| compound | space group | measured | functional | result |
|---|---|---|---|---|
| MoI3 | Pmmn, orthorhombic | - | r²SCAN+rVV10 | density 5.50 g/cm³; energy above competing phases -46 meV/atom; cohesive energy 2.96 eV/atom |
| La2YTa3O12 | C2/c, monoclinic | - | r2SCAN | density 7.64 g/cm³; energy above competing phases 14 meV/atom |
| KBa6In2O6 | I4/mmm | - | PBEsol | density 5.73 g/cm³; energy above competing phases 56 meV/atom; states at Fermi level 0.13 per eV per atom |
| Ca2Y3In3Te8 | R-3m, rhombohedral | - | r2SCAN | density 5.27 g/cm³; energy above competing phases 33 meV/atom; cohesive energy 3.95 eV/atom |
| SrIrO4 | Cm | - | r2SCAN | density 6.13 g/cm³; energy above competing phases 168 meV/atom; cohesive energy 4.85 eV/atom |
| BeB38As38Te | P3, trigonal | - | HSE06 | density 5.25 g/cm³; energy above competing phases 41 meV/atom |
| La2HPO2 | Cmcm, orthorhombic | - | r²SCAN+D4 | density 5.33 g/cm³; energy above competing phases 16 meV/atom |
| orthorhombic CuGeO3 | - | density 5.11 g/cm³ | r²SCAN+U+rVV10 | density 5.26 g/cm³; energy above competing phases 43 meV/atom |